Computed values

DD-PBE0 on HSE06 geometries run on HfO2 (Pca21), Y on Hf's site, charge +1, spin 1, about C1 symmetry, nucleus: O with 3 Hf at 2.07 to 2.18 Å, 6.69 Å from the atom with the most spin (remark: a lower, rearranged state exists; the defect's images may have set the spin's place; the electron may be partly the host's own) finished: ¹⁷O isotropic hyperfine coupling constant = -3.13 MHz, electron–nuclear dipolar coupling constant T for ¹⁷O (A∥ = A_iso + 2T) = -3.74 MHz, nuclear quadrupole coupling constant of ¹⁷O = 0.87 MHz, spin density integrated over the atom's Voronoi cell = 0.042 electrons
HSE06 hybrid DFT run on substitutional C on the Si site near the SiO2/4H-SiC(11-20) interface, at a depth of 6.8 Å in the 4H-SiC from interface 1, site bound to 4 C (remark: one site in one model) finished: net spin moment, q = 0 = 0.00 μB, nearest-neighbour distance of the C atom (C–C), q = 0 = 1.652 Å, intrinsic atomic orbital (IAO) partial charge of C in charge state 0 = 0.09 e
LAK on r²SCAN geometries run on a-Ga-Zn-O (cation ratio Ga:Zn = 1:5), Zn atom (bonded to 4 O at 1.96 to 2.06 Å), pristine, quenched model 3 (remark: such values missed their lab check; a learned potential made the glass) finished: ⁶⁷Zn NMR quadrupolar coupling parameter C_Q = -19.4 MHz
r2SCAN meta-GGA run on ZrC (Fm-3m), fully relaxed (111)[11-2] shear deformation finished: deformation energy (1.4% strain in shear) = 1.4 meV atom⁻¹, deformation energy (3.5% strain in shear) = 8.9 meV atom⁻¹, deformation energy (7% strain in shear) = 35.8 meV atom⁻¹, deformation energy (10.5% strain in shear) = 80.4 meV atom⁻¹, deformation energy (14% strain in shear) = 142.1 meV atom⁻¹
HSE06 ΔSCF on r²SCAN+rVV10 geometries run on (101) surface of α-cristobalite SiO2 with a single-silanol density of 4.9 nm⁻², C atom (in C12H21O5Ti; bonded to 3 C and Ti; C-C 1.38 to 1.52 Å, C-Ti 2.65 Å; one of 2 alike) of the adsorbed product of the step O-Ti(C5Me5)(OMe)2* + O3 → O-Ti(OMe)2(C5Me5O3)* (earlier: Ti(C5Me5)(OMe)3 binds at O-H and loses OMe as MeOH), coverage = 0.61/nm2 (remark: not checked against measurements; the product may have lower forms) finished: core-level C 1s binding-energy shift (relative to C bonded to 3 C and Ti in gaseous Ti(C5Me5)(OMe)3) = 0.42 eV
HSE06 hybrid DFT run on N vacancy with added OH near the interface of Si3N4 on the polar faces of GaN, interface 1 (Si3N4 on Ga-polar GaN(0001)), 1.4 Å into the GaN (remark: one site in one model; the passivant doesn't stay bonded at the defect) finished: net spin moment, q = 0 = 0.00 μB
r²SCAN ΔSCF run on a-In-Ga-O (cation ratio In:Ga = 1:2), O atom (neighbours Ga at 1.90 Å (which has 4 O), Ga at 2.02 Å (5 O), In at 2.04 Å (4 O); 3.97 Å from the defect) at an O vacancy (charge +2; the missing O was bonded to 3 Ga; nearest metals Ga at 2.1 Å, Ga at 2.4 Å, Ga at 2.5 Å, In at 3.2 Å and Ga at 3.3 Å) (remark: not checked against measurements; a learned potential made the glass; without the cell's charged background, about 0.2 eV higher per unit of positive charge) finished: ΔBE(O 1s) relative to the O mean in the defect-free film = 0.22 eV
r²SCAN+rVV10 run on hydrogenated amorphous carbon (a-C:H) with 36% H (modelled as C96H54), reaction C=C + HCl → C(Cl)-CH of one molecule with one C=C bond, at one 1.37 Å bond picked for a low product, with the attacked C bonded to 1 H and 2 C, and the double bond's other C to 3 C at angles of 108° and 127° to the bond, before the molecule comes (remark: the glass is a bond-switching model) finished: q_Bader(attacked C) = -0.10 e, q_Bader of the double bond's other C = 0.04 e
HSE06 hybrid DFT run on ZrHfO4 (Pc), (Sc_Hf–N_O) defect complex, polar orthorhombic phase, Hf and Zr in alternate (001) planes, charge +3, spin 1/2, on the O site with 2 Hf and 1 Zr at a mean 2.11 Å, about C1 symmetry, nucleus: O with 2 Hf at 2.12 to 2.21 Å and 2 Zr at 2.14 to 2.30 Å, 2.53 Å from the atom with the most spin finished: ¹⁷O isotropic hyperfine coupling constant = -5.53 MHz, electron–nuclear dipolar coupling constant T for ¹⁷O (A∥ = A_iso + 2T) = -3.25 MHz, nuclear quadrupole coupling constant of ¹⁷O = -1.33 MHz, asymmetry parameter of the electric-field-gradient (EFG) tensor = 0.18, spin density integrated over the atom's Voronoi cell = 0.018 electrons, PAW-sphere s spin population of the atom = 0.001 electrons
DD-PBE0 on HSE06 geometries run on BN (F-43m), C on N's site next to a vacancy of N, charge -1, spin 1/2, about Cs symmetry, nucleus: B with 2 N at 1.53 to 1.54 Å and 1 C at 1.56 Å, 2.53 Å from the atom with the most spin finished: ¹¹B Fermi contact term A_iso = 72.5 MHz, dipolar hyperfine coupling T of ¹¹B (A∥ = a_iso + 2T) = 8.03 MHz, CQ(¹¹B) = 2.43 MHz, spin density integrated over the atom's Voronoi cell = 0.127 electrons
r2SCAN meta-GGA run on interstitial B at the Al3Sc(111)/N-terminated TiN(111) coincidence interface, most stable interstitial site, one solute atom per 0.87 nm², matched at 1:4 surface cells, rotated by 0°, TiN strained by -3.4% and -3.4% (remark: not checked against measurements; an idealized interface, with no sites tried inside the TiN) finished: segregation energy, E_seg, with the solute at an interstitial site in bulk Al3Sc as reference (negative for attraction) = -0.04 eV
LAK on r²SCAN geometries run on amorphous In-Ga-Zn-O (In:Ga:Zn = 2:3:1), In atom (bonded to 5 O; 3.99 Å from the defect) at an O vacancy (charge 0; the missing O was bonded to 2 Ga and 1 Zn; nearest metals Ga at 1.5 Å, Zn at 1.8 Å, In at 2.5 Å, Ga at 3.0 Å and Zn at 3.2 Å) (remark: such values missed their lab check, which had only other elements; a learned potential made the glass) finished: ¹¹⁵In NQCC (C_Q) = -352 MHz